Simulation summary

Tl2SbCl [P-6m2] by LDA → density of states within about 0.2 eV of the Fermi level 0.439 states/eV per atom
TiFe [Pm-3m], at 8 gigapascals by WC (remark: doubtful) → density of states within about 0.2 eV of the Fermi level 0.283 states/eV per atom